Simulation summary

Compound	Symmetry	Method	Volume per atom [Å³ per atom]
SrZnV(PO4)2	P-1	r2SCAN+U	12